Relaxed structures from a DFT study of these cases:
- C on Si's site with added F near the interface of nitrided SiO2 on the polar faces of 4H-SiC
- C on Si's site near the interface of nitrided SiO2 on the polar faces of 4H-SiC

They can include metastable forms and reference structures, such as a clean host or a free molecule. Learned potentials proposed many of the starting structures, and made any amorphous part.

A periodic cell (C84FH3N13O62Si121, charge +3), relaxed in r2SCAN:
284
Lattice="11.0972 0 0 -0.4268 11.089 0 -0.4669 -0.38 26.8402" pbc="T T T"
C 7.988 0.731 0.54
C 2.025 2.088 0.714
C 6.345 6.547 0.74
C 3.282 7.319 0.687
C 0.206 7.983 0.676
C 10.13 2.969 0.789
N 5.005 1.409 0.926
C 1.215 5.088 0.862
N 8.378 8.823 0.892
N 5.406 9.603 0.87
N 10.547 11.005 0.904
N 7.093 3.637 0.968
N 4.191 4.314 0.976
N 9.249 5.856 1.008
N 2.451 10.284 0.952
Si 7.105 10.045 1.237
Si 1.578 0.358 1.346
Si 9.729 1.168 1.289
Si 6.685 1.928 1.324
Si 3.754 2.617 1.337
Si 5.026 7.886 1.252
Si 1.991 8.586 1.321
Si 10.05 9.324 1.283
Si 4.139 10.79 1.347
Si 0.763 3.359 1.405
Si 8.777 4.165 1.399
Si 5.841 4.81 1.409
Si 2.943 5.549 1.409
Si -0.158 6.283 1.441
Si 8.05 7.112 1.384
C 9.688 1.165 3.215
C 6.715 1.885 3.234
C 4.993 7.808 3.188
C 1.989 8.539 3.24
C 10.133 9.28 3.219
C 7.13 10.062 3.185
C 1.581 0.414 3.257
C 3.716 2.623 3.261
C 0.744 3.367 3.294
C 8.827 4.12 3.286
C 5.858 4.866 3.291
C 2.881 5.601 3.291
C -0.12 6.33 3.308
C 7.982 7.095 3.271
C 4.142 10.767 3.254
Si 6.698 8.332 3.841
Si 3.711 9.037 3.85
Si 8.837 10.519 3.833
Si 6.278 0.169 3.863
Si 3.287 0.899 3.878
Si 0.302 1.632 3.868
Si 8.412 2.383 3.866
Si 5.44 3.124 3.851
Si 2.457 3.869 3.881
Si 10.538 4.604 3.87
Si 7.559 5.37 3.893
Si 4.584 6.101 3.881
Si 1.59 6.827 3.891
Si 9.688 7.582 3.887
Si 0.725 9.785 3.881
C 6.276 0.167 5.782
C 3.3 0.911 5.811
C 0.303 1.647 5.796
C 8.424 2.382 5.777
C 5.476 3.139 5.76
C 2.451 3.872 5.794
C 10.514 4.642 5.771
C 7.558 5.371 5.785
C 4.579 6.096 5.783
C 1.583 6.832 5.796
C 9.687 7.592 5.786
C 6.693 8.315 5.765
C 3.711 9.034 5.775
C 0.737 9.807 5.827
C 8.835 10.515 5.756
Si 3.766 2.644 6.308
Si 0.71 3.398 6.289
Si 1.597 0.45 6.434
Si 9.687 1.134 6.381
Si 6.725 1.882 6.385
Si 8.814 4.123 6.372
Si 5.864 4.874 6.389
Si 2.878 5.608 6.389
Si -0.138 6.367 6.385
Si 7.98 7.092 6.401
Si 4.997 7.814 6.405
Si 2.012 8.552 6.42
Si 10.116 9.305 6.41
Si 7.129 10.023 6.395
Si 4.149 10.747 6.405
C 4.156 2.734 8.141
C 0.388 3.682 8.096
C 9.697 1.108 8.276
C 6.733 1.885 8.289
C 8.798 4.136 8.256
C 5.883 4.867 8.29
C 2.873 5.577 8.278
C -0.168 6.381 8.272
C 7.98 7.076 8.305
C 4.989 7.79 8.308
C 2 8.522 8.331
C 10.116 9.289 8.316
C 7.123 10.005 8.303
C 4.129 10.724 8.32
C 1.606 0.418 8.451
F 2.147 2.692 8.487
Si 7.987 0.616 8.949
Si 9.993 2.838 8.87
Si 7.119 3.614 8.942
Si 1.144 5.216 8.881
Si 9.251 5.842 8.934
Si 10.92 -0.126 9.012
Si 5.059 1.309 8.964
Si 4.191 4.421 8.954
Si 6.284 6.585 8.951
Si 3.295 7.292 8.966
Si 0.282 8.06 8.973
Si 8.404 8.785 8.954
Si 5.428 9.489 8.96
Si 2.471 10.175 9.033
C 1.918 1.52 9.286
C 2.01 1.862 10.637
C 10.068 2.813 10.701
C 1.163 5.08 10.724
C 7.983 0.615 10.839
C 4.995 1.33 10.833
C 7.13 3.581 10.826
C 4.132 4.295 10.838
C 9.265 5.788 10.831
C 6.267 6.526 10.841
C 8.404 8.758 10.845
C -0.136 -0.14 10.886
C 3.281 7.238 10.867
C 0.277 7.997 10.873
C 5.415 9.462 10.857
C 2.436 10.169 10.913
Si 0.696 3.327 11.101
Si 3.739 2.566 11.447
Si 8.852 4.058 11.446
Si 9.694 1.117 11.474
Si 6.708 1.857 11.464
Si 5.867 4.805 11.495
Si 2.842 5.517 11.502
Si -0.135 6.258 11.502
Si 7.979 7.028 11.458
Si 4.986 7.728 11.518
Si 1.985 8.438 11.53
Si 10.096 9.233 11.522
Si 7.116 9.975 11.485
Si 4.151 10.683 11.508
Si 1.564 0.256 11.599
C 0.781 3.237 12.818
C 6.685 1.855 13.318
C 3.677 2.557 13.332
C 8.908 4.014 13.346
C 7.996 7.025 13.313
C 9.724 1.14 13.351
C 5.903 4.8 13.39
C 2.826 5.461 13.42
C -0.12 6.206 13.436
C 4.968 7.691 13.427
C 1.968 8.437 13.396
C 10.109 9.271 13.415
C 7.11 9.98 13.363
C 4.144 10.676 13.377
C 1.592 0.358 13.523
Si 0.361 1.788 13.898
Si 8.406 2.33 13.95
Si 2.225 3.694 13.869
Si -0.361 4.337 13.863
Si 7.667 5.299 13.942
Si 6.261 0.132 13.984
Si 3.34 0.842 14.028
Si 5.427 3.099 14
Si 9.672 7.539 13.99
Si 6.699 8.231 14.001
Si 3.684 8.943 13.963
Si 8.801 10.518 13.983
Si 4.553 5.933 14.07
Si 1.57 6.687 14.115
Si 0.714 9.678 14.122
C 0.745 3.262 15.144
O 7.965 5.402 15.543
H 6.707 8.223 15.479
O 3.637 0.957 15.636
O 8.391 2.174 15.579
O 3.482 8.912 15.576
O 8.552 10.724 15.603
N 6.303 0.399 15.709
N 5.354 3.088 15.743
O 4.543 5.659 15.695
N 9.503 7.73 15.687
N 0.736 9.377 15.847
N 1.641 6.746 15.875
Si 7.925 0.741 16.236
H 0.712 3.261 16.232
Si 5.055 1.451 16.321
Si 2.139 8.389 16.337
Si 8.996 6.265 16.459
O 10.377 5.392 16.685
Si -0.63 8.732 16.738
Si 5.002 4.484 16.755
Si 0.62 6.201 17.208
O 6.121 5.162 17.712
O 0.033 7.632 17.734
O 7.912 0.866 17.803
O 3.898 3.912 17.825
O 8.231 6.725 17.766
O 2.605 8.36 17.849
O 9.75 9.648 17.848
O 4.91 1.517 17.925
Si 6.873 6.331 18.55
O 1.167 5.611 18.627
O 5.968 7.666 18.694
O 0.282 0.611 18.82
Si 3.982 2.581 18.774
O 2.51 1.958 18.955
Si 10.008 10.442 19.24
Si 7.617 0.371 19.315
O 6.02 10.331 19.332
Si 2.475 8.822 19.387
O 2.077 10.387 19.356
Si 1.723 0.706 19.567
O 9 -0.268 19.803
Si 5.542 8.822 19.757
O 7.432 5.79 19.952
Si 0.686 6.344 20.048
O 3.954 8.749 20.015
O 10.146 6.194 20.119
O 1.429 7.806 20.103
O 7.411 1.723 20.164
O 4.614 2.82 20.226
O -0.376 9.78 20.572
Si 8.808 5.51 20.767
O 8.929 3.885 20.884
O 1.426 0.833 21.166
O 6.244 8.438 21.152
Si 7.916 2.708 21.363
O 1.2 5.623 21.407
Si 5.12 2.627 21.75
Si 0.21 10.654 21.835
O 6.543 3.386 21.917
O 5.414 1.079 22.154
O 8.58 6.15 22.226
O 7.579 10.441 22.17
O 8.652 1.843 22.524
Si 6.6 9.211 22.51
O 10.527 0.038 22.774
O 3.979 3.142 22.759
O 1.259 9.893 22.814
Si 8.975 0.33 23.001
Si 1.304 5.784 23.005
O 5.295 9.808 23.249
O 2.368 6.923 23.442
Si 5.267 0.238 23.527
Si 7.728 6.628 23.489
O 7.337 8.181 23.471
O 1.825 4.385 23.597
O 6.392 5.725 23.662
O -0.087 6.159 23.733
O 3.711 0.228 23.891
Si 3.191 3.676 24.049
Si 2.029 10.357 24.166
O 8.637 0.024 24.58
O 4.59 7.333 24.749
O 6.135 0.872 24.773
O 4.206 4.69 24.805
Si 5.3 5.874 24.826
O 8.629 6.546 24.815
Si 2.989 7.534 24.79
O 2.558 9.062 24.959
O 1.501 0.135 25.143
O 2.666 2.542 25.088
Si 10.125 6.077 25.077
O -0.052 2.177 25.204
O 8.263 2.393 25.351
Si 7.6 0.886 25.483
O 9.992 4.497 25.473
Si 1.427 1.666 25.66
Si 9.735 2.935 25.793
O 2.503 6.712 26.126
O -0.293 7.171 26.12
O 6.151 5.867 26.207
H 0.792 4.71 26.611

A periodic cell (C84FH3N13O62Si121, net moment 1 μB), relaxed in r2SCAN:
284
Lattice="11.0972 0 0 -0.4268 11.089 0 -0.4669 -0.38 26.8402" pbc="T T T"
C 7.974 0.716 0.551
C 2.015 2.074 0.717
C 3.273 7.302 0.702
C 0.197 7.966 0.684
C 10.118 2.955 0.8
C 6.329 6.525 0.759
N 4.993 1.391 0.929
C 1.202 5.073 0.866
N 8.365 8.801 0.893
N 5.396 9.579 0.865
N 2.439 10.266 0.942
N 10.532 10.988 0.9
N 7.078 3.619 0.969
N 4.177 4.297 0.978
N 9.236 5.839 1.001
Si 9.718 1.152 1.313
Si 5.017 7.865 1.28
Si 1.981 8.569 1.335
Si 10.037 9.306 1.3
Si 7.094 10.021 1.258
Si 1.565 0.34 1.361
Si 6.667 1.917 1.359
Si 3.744 2.602 1.368
Si 0.752 3.348 1.431
Si 8.759 4.15 1.427
Si 5.827 4.785 1.442
Si 2.929 5.527 1.434
Si 8.036 7.089 1.406
Si 4.13 10.77 1.361
Si -0.173 6.269 1.459
C 1.567 0.396 3.25
C 9.673 1.152 3.219
C 4.983 7.785 3.194
C 1.978 8.519 3.234
C 10.118 9.261 3.218
C 7.12 10.043 3.187
C 4.135 10.742 3.248
C 6.694 1.872 3.255
C 3.696 2.602 3.266
C 0.731 3.354 3.301
C 8.809 4.104 3.292
C 5.838 4.832 3.309
C 2.866 5.577 3.302
C -0.137 6.313 3.304
C 7.967 7.071 3.28
Si 8.827 10.505 3.849
Si 6.268 0.151 3.88
Si 3.278 0.875 3.884
Si 0.292 1.621 3.889
Si 8.394 2.371 3.893
Si 5.401 3.096 3.921
Si 2.443 3.84 3.93
Si 10.521 4.592 3.905
Si 7.536 5.343 3.925
Si 4.573 6.075 3.903
Si 1.571 6.807 3.903
Si 9.675 7.561 3.907
Si 6.688 8.312 3.859
Si 3.701 9.015 3.862
Si 0.713 9.767 3.889
C 6.273 0.144 5.783
C 3.294 0.859 5.77
C 0.299 1.628 5.787
C 8.401 2.369 5.789
C 5.392 3.086 5.829
C 2.437 3.842 5.827
C 10.504 4.619 5.767
C 7.523 5.34 5.806
C 4.572 6.076 5.779
C 1.561 6.821 5.782
C 9.67 7.574 5.793
C 6.686 8.299 5.767
C 3.705 9.006 5.771
C 0.726 9.784 5.809
C 8.83 10.504 5.756
Si 1.609 0.428 6.423
Si 9.686 1.131 6.395
Si 6.696 1.866 6.42
Si 0.693 3.381 6.37
Si 8.804 4.112 6.406
Si 5.815 4.827 6.439
Si 2.864 5.607 6.399
Si -0.151 6.341 6.413
Si 7.963 7.066 6.418
Si 4.992 7.787 6.415
Si 1.999 8.533 6.419
Si 10.113 9.293 6.42
Si 7.129 10.009 6.405
Si 4.148 10.718 6.409
Si 3.681 2.553 6.453
C 0.402 3.612 8.14
C 2.88 5.694 8.224
C 9.699 1.124 8.276
C 6.709 1.857 8.309
C 8.748 4.125 8.279
C 5.769 4.79 8.322
C -0.168 6.388 8.285
C 7.962 7.062 8.313
C 5.01 7.782 8.308
C 1.995 8.552 8.319
C 10.144 9.331 8.316
C 7.144 10.002 8.302
C 4.18 10.674 8.313
C 1.7 0.54 8.38
C 3.628 2.355 8.36
Si 8.002 0.625 8.94
Si 10.007 2.871 8.856
Si 7.075 3.604 8.939
Si 1.157 5.166 8.885
Si 9.254 5.832 8.928
Si 6.247 6.522 8.946
Si 3.304 7.317 8.943
Si 8.426 8.79 8.944
Si 5.46 9.467 8.95
Si -0.084 -0.039 8.979
Si 5.051 1.282 8.959
Si 3.998 4.285 8.976
Si 0.281 8.062 8.957
Si 2.501 10.204 8.992
C 2.422 1.651 9.058
F 2.298 3.844 9.359
C 2.147 1.904 10.551
C 10.092 2.825 10.698
C 8.011 0.621 10.837
C 5.039 1.326 10.843
C 7.142 3.586 10.834
C 1.111 5.164 10.782
C 9.262 5.806 10.835
C 6.277 6.533 10.845
C 8.425 8.773 10.84
C -0.099 -0.102 10.864
C 4.167 4.325 10.887
C 3.292 7.261 10.859
C 0.282 8.033 10.87
C 5.438 9.465 10.853
C 2.461 10.178 10.881
Si 0.77 3.313 11.038
Si 9.723 1.143 11.444
Si 3.75 2.574 11.435
Si 8.874 4.063 11.424
Si 7.987 7.042 11.44
Si 1.615 0.328 11.495
Si 6.729 1.86 11.452
Si 5.874 4.813 11.492
Si 2.833 5.537 11.493
Si -0.143 6.298 11.507
Si 4.994 7.735 11.499
Si 1.997 8.461 11.5
Si 10.121 9.275 11.49
Si 7.137 9.989 11.467
Si 4.172 10.697 11.485
C 0.807 3.251 12.782
C 9.745 1.156 13.339
C 6.709 1.867 13.321
C 3.711 2.575 13.348
C 8.927 4.032 13.341
C 8.008 7.045 13.309
C 5.926 4.816 13.407
C 2.837 5.486 13.433
C 4.981 7.705 13.424
C 1.982 8.46 13.386
C 10.124 9.296 13.401
C 7.128 9.994 13.356
C 4.16 10.687 13.369
C 1.62 0.386 13.479
C -0.121 6.238 13.455
Si 2.243 3.708 13.846
Si -0.334 4.348 13.822
Si 0.388 1.808 13.859
Si 8.431 2.348 13.931
Si 7.687 5.314 13.929
Si 3.699 8.96 13.945
Si 6.277 0.145 13.962
Si 3.356 0.863 14.006
Si 5.444 3.11 13.989
Si 9.685 7.564 13.973
Si 6.711 8.247 13.984
Si 8.821 10.541 13.96
Si 4.566 5.945 14.061
Si 1.578 6.708 14.098
Si 0.732 9.717 14.078
C 0.757 3.282 15.119
O 7.981 5.426 15.544
H 6.721 8.242 15.466
O 3.649 0.955 15.634
O 8.409 2.19 15.573
O 3.5 8.929 15.569
O 8.57 10.737 15.595
N 6.317 0.404 15.705
O 4.561 5.673 15.704
N 9.514 7.761 15.685
N 5.376 3.092 15.751
N 0.746 9.417 15.829
N 1.647 6.783 15.879
Si 7.94 0.755 16.207
H 0.717 3.281 16.207
Si 5.066 1.454 16.302
Si 2.145 8.427 16.307
Si 9.009 6.296 16.442
Si 5.018 4.486 16.735
O 10.383 5.425 16.712
Si -0.614 8.764 16.712
Si 0.627 6.245 17.194
O 6.132 5.159 17.717
O 0.04 7.673 17.738
O 7.932 0.875 17.786
O 3.919 3.924 17.832
O 8.242 6.744 17.763
O 2.596 8.425 17.836
O 9.763 9.676 17.84
O 4.911 1.512 17.918
Si 6.885 6.336 18.527
O 1.173 5.65 18.625
O 5.975 7.67 18.688
O 0.294 0.635 18.826
Si 4 2.586 18.759
O 2.519 1.984 18.975
Si 10.016 10.462 19.227
Si 7.629 0.384 19.287
O 6.038 10.336 19.324
Si 2.479 8.85 19.375
O 2.092 10.42 19.402
Si 1.728 0.735 19.58
Si 5.55 8.83 19.741
O 9.011 -0.243 19.801
O 7.436 5.802 19.943
Si 0.687 6.374 20.036
O 3.962 8.762 20
O 10.145 6.214 20.125
O 1.438 7.834 20.106
O 7.413 1.731 20.151
O 4.629 2.812 20.221
O -0.374 9.802 20.568
Si 8.806 5.519 20.76
O 8.929 3.891 20.876
O 6.243 8.444 21.143
O 1.407 0.866 21.178
Si 7.918 2.709 21.352
O 1.194 5.649 21.4
Si 5.124 2.621 21.746
Si 0.205 10.671 21.836
O 6.546 3.385 21.913
O 5.427 1.076 22.154
O 8.566 6.141 22.223
O 7.587 10.432 22.167
O 8.651 1.838 22.51
Si 6.601 9.207 22.505
O 10.519 0.037 22.781
O 3.978 3.129 22.752
O 1.26 9.906 22.802
Si 8.966 0.329 23.012
Si 1.288 5.786 23.003
O 5.297 9.808 23.242
O 2.342 6.926 23.449
Si 5.272 0.238 23.531
Si 7.72 6.614 23.494
O 7.329 8.168 23.46
O 1.823 4.377 23.559
O 6.385 5.711 23.666
O -0.106 6.136 23.732
O 3.712 0.23 23.873
Si 3.179 3.666 24.041
Si 2.029 10.363 24.163
O 8.617 0.015 24.58
O 4.581 7.323 24.705
O 6.134 0.867 24.773
O 4.192 4.684 24.784
Si 5.288 5.867 24.833
O 8.625 6.535 24.811
Si 2.983 7.529 24.796
O 2.565 9.065 24.938
O 1.496 0.138 25.127
O 2.644 2.535 25.068
Si 10.118 6.06 25.094
O -0.063 2.165 25.208
O 8.26 2.375 25.348
Si 7.592 0.873 25.515
O 9.978 4.477 25.459
Si 1.414 1.661 25.681
Si 9.726 2.92 25.82
O 2.512 6.709 26.125
O -0.3 7.163 26.113
O 6.123 5.864 26.211
H 0.784 4.695 26.616

A periodic cell (C84FH3N13O62Si121, net moment 1 μB), relaxed in r2SCAN:
284
Lattice="11.0972 0 0 -0.4268 11.089 0 -0.4669 -0.38 26.8402" pbc="T T T"
C 8.025 0.708 0.539
C 2.062 2.069 0.72
C 6.377 6.536 0.745
C 3.319 7.301 0.701
C 0.241 7.956 0.701
C 10.166 2.947 0.803
N 5.042 1.39 0.921
C 1.249 5.067 0.873
N 8.416 8.8 0.894
N 5.441 9.58 0.869
N 2.485 10.26 0.95
N 10.584 10.979 0.907
N 7.136 3.622 0.965
N 4.23 4.299 0.97
N 9.288 5.835 1.013
Si 9.768 1.142 1.312
Si 6.725 1.91 1.336
Si 5.061 7.868 1.282
Si 2.026 8.563 1.345
Si 10.086 9.3 1.311
Si 7.141 10.019 1.257
Si 1.615 0.335 1.372
Si 3.795 2.602 1.361
Si 0.8 3.341 1.435
Si 8.818 4.147 1.437
Si 5.883 4.799 1.416
Si 2.979 5.526 1.431
Si 8.087 7.091 1.404
Si 4.175 10.771 1.365
Si -0.122 6.257 1.482
C 9.727 1.139 3.218
C 6.765 1.86 3.216
C 5.026 7.788 3.2
C 2.022 8.514 3.247
C 10.167 9.252 3.228
C 7.165 10.039 3.188
C 1.619 0.393 3.263
C 3.762 2.609 3.26
C 0.787 3.34 3.303
C 8.878 4.098 3.305
C 5.905 4.861 3.274
C 2.917 5.577 3.3
C -0.082 6.292 3.336
C 8.021 7.075 3.279
C 4.177 10.748 3.253
Si 5.506 3.115 3.839
Si 6.313 0.153 3.874
Si 3.326 0.885 3.901
Si 0.34 1.613 3.899
Si 8.454 2.361 3.885
Si 2.492 3.841 3.922
Si 10.596 4.561 3.949
Si 7.605 5.346 3.914
Si 4.62 6.076 3.899
Si 1.626 6.801 3.922
Si 9.731 7.549 3.918
Si 6.733 8.308 3.861
Si 3.742 9.021 3.87
Si 0.759 9.764 3.904
Si 8.872 10.494 3.855
C 5.571 3.137 5.688
C 6.306 0.152 5.779
C 3.336 0.913 5.803
C 0.325 1.608 5.79
C 8.466 2.356 5.777
C 2.502 3.833 5.813
C 10.608 4.553 5.843
C 7.617 5.347 5.793
C 4.614 6.072 5.79
C 1.62 6.805 5.814
C 9.731 7.544 5.805
C 6.721 8.289 5.772
C 3.735 9.02 5.78
C 0.761 9.779 5.819
C 8.859 10.48 5.762
Si 3.903 2.656 6.28
Si 9.713 1.105 6.406
Si 6.768 1.873 6.393
Si 8.874 4.088 6.413
Si 5.916 4.854 6.395
Si 2.905 5.567 6.417
Si -0.091 6.298 6.429
Si 8.017 7.066 6.42
Si 5.015 7.795 6.416
Si 2.029 8.536 6.438
Si 10.143 9.267 6.429
Si 7.147 10.003 6.408
Si 4.163 10.749 6.411
Si 1.606 0.431 6.47
Si 0.785 3.289 6.48
F 2.802 2.381 8.079
C 4.176 2.749 8.126
C 9.65 1.072 8.281
C 6.771 1.872 8.291
C 8.824 4.094 8.284
C 5.917 4.877 8.29
C 2.875 5.55 8.298
C -0.109 6.265 8.306
C 8 7.055 8.314
C 4.982 7.782 8.31
C 1.992 8.556 8.337
C 10.103 9.237 8.32
C 7.107 9.986 8.306
C 4.12 10.755 8.309
C 1.468 0.474 8.401
C 0.677 3.153 8.408
Si 7.981 0.611 8.935
Si 5.101 1.351 8.922
Si 10.016 2.797 8.903
Si 7.144 3.61 8.935
Si 4.236 4.427 8.933
Si 1.17 5.006 8.924
Si 9.272 5.799 8.942
Si 6.296 6.578 8.942
Si 8.4 8.767 8.948
Si 5.394 9.499 8.947
Si 3.267 7.294 8.962
Si 0.286 8.007 8.965
Si 2.385 10.313 8.986
Si 10.483 10.959 8.974
C 1.292 1.844 9.155
C 1.845 2.03 10.577
C 10.002 2.827 10.748
C 7.942 0.625 10.837
C 4.958 1.359 10.802
C 7.097 3.599 10.831
C 4.115 4.333 10.826
C 1.134 5.097 10.776
C 9.243 5.795 10.847
C 6.247 6.544 10.84
C 8.375 8.767 10.845
C 5.377 9.481 10.847
C -0.185 -0.129 10.871
C 3.248 7.27 10.868
C 0.249 8.012 10.874
C 2.383 10.239 10.886
Si 0.647 3.333 11.154
Si 3.62 2.582 11.335
Si 6.659 1.873 11.441
Si 1.51 0.376 11.508
Si 9.654 1.132 11.465
Si 8.814 4.063 11.459
Si 5.829 4.82 11.478
Si 2.814 5.536 11.491
Si -0.15 6.272 11.501
Si 7.958 7.039 11.451
Si 4.956 7.749 11.496
Si 1.952 8.495 11.496
Si 10.072 9.26 11.5
Si 7.081 9.992 11.463
Si 4.104 10.725 11.461
C 0.692 3.308 12.876
C 6.639 1.879 13.308
C 3.622 2.591 13.288
C 7.962 7.049 13.318
C 4.1 10.709 13.349
C 9.678 1.161 13.362
C 8.859 4.045 13.377
C 5.863 4.828 13.39
C 2.794 5.493 13.43
C 4.933 7.72 13.418
C 1.934 8.479 13.381
C 10.071 9.297 13.409
C 7.07 10.002 13.351
C 1.542 0.407 13.492
C -0.161 6.243 13.457
Si 6.214 0.155 13.948
Si 0.314 1.828 13.912
Si 8.359 2.354 13.942
Si 2.175 3.722 13.871
Si -0.408 4.372 13.909
Si 7.623 5.323 13.943
Si 3.649 8.981 13.933
Si 3.287 0.883 13.979
Si 5.361 3.12 13.954
Si 9.641 7.57 13.977
Si 6.661 8.258 13.984
Si 8.762 10.542 13.966
Si 4.517 5.962 14.058
Si 1.536 6.724 14.092
Si 0.679 9.733 14.081
C 0.709 3.289 15.198
H 6.671 8.252 15.465
O 3.589 0.982 15.605
O 8.332 2.187 15.583
O 7.918 5.447 15.558
O 3.459 8.947 15.559
O 8.503 10.726 15.601
N 6.251 0.408 15.692
N 5.302 3.109 15.721
O 4.53 5.697 15.702
N 9.476 7.766 15.69
N 0.708 9.423 15.831
N 1.61 6.791 15.871
Si 7.872 0.745 16.206
Si 5.005 1.47 16.277
H 0.703 3.268 16.287
Si 2.11 8.436 16.303
Si 8.961 6.309 16.45
Si 4.979 4.5 16.726
O 10.337 5.436 16.715
Si 10.45 8.767 16.714
Si 0.592 6.249 17.188
O 6.103 5.158 17.712
O 0.011 7.678 17.737
O 7.873 0.855 17.784
O 3.891 3.939 17.835
O 8.204 6.759 17.775
O 2.576 8.422 17.829
O 9.739 9.684 17.843
O 4.87 1.522 17.895
Si 6.853 6.328 18.538
O 1.151 5.652 18.613
O 5.935 7.655 18.713
O 0.271 0.646 18.826
Si 3.976 2.596 18.753
O 2.494 1.998 18.97
Si 9.999 10.469 19.227
Si 7.602 0.375 19.292
O 6.015 10.324 19.348
Si 2.454 8.853 19.367
O 2.069 10.424 19.378
Si 1.711 0.741 19.57
O 8.994 -0.236 19.798
Si 5.52 8.821 19.762
O 7.419 5.787 19.946
Si 0.673 6.372 20.03
O 3.929 8.767 20.009
O 7.394 1.729 20.146
O 10.132 6.206 20.112
O 1.415 7.836 20.098
O 4.62 2.8 20.214
O -0.384 9.81 20.566
Si 8.798 5.51 20.753
O 8.926 3.883 20.867
O 1.409 0.869 21.171
O 6.21 8.432 21.165
Si 7.912 2.704 21.344
O 1.186 5.653 21.395
Si 5.125 2.616 21.737
Si 0.21 10.675 21.831
O 6.543 3.389 21.902
O 5.441 1.076 22.157
O 8.583 6.137 22.218
O 7.597 10.415 22.153
O 8.644 1.829 22.498
Si 6.607 9.2 22.514
O 3.984 3.127 22.745
O 10.527 0.043 22.777
O 1.272 9.915 22.796
Si 8.97 0.32 22.995
Si 1.299 5.787 22.999
O 5.322 9.816 23.268
O 2.356 6.926 23.442
Si 5.293 0.247 23.541
Si 7.746 6.61 23.495
O 7.352 8.163 23.46
O 1.841 4.38 23.556
O 6.412 5.706 23.658
O -0.088 6.138 23.74
O 3.731 0.233 23.874
Si 3.198 3.671 24.038
Si 2.047 10.364 24.155
O 8.628 0.001 24.562
O 4.601 7.325 24.677
O 6.158 0.882 24.778
O 4.217 4.688 24.777
Si 5.312 5.872 24.82
O 8.651 6.533 24.813
Si 3.005 7.53 24.786
O 2.583 9.064 24.926
O 1.521 0.136 25.128
O 2.673 2.54 25.07
Si 10.143 6.058 25.105
O -0.025 2.167 25.21
O 8.304 2.364 25.347
Si 7.625 0.867 25.509
O 10.007 4.474 25.468
Si 1.45 1.658 25.684
Si 9.763 2.915 25.824
O 2.551 6.714 26.125
O -0.269 7.151 26.13
O 6.157 5.894 26.192
H 0.821 4.694 26.623
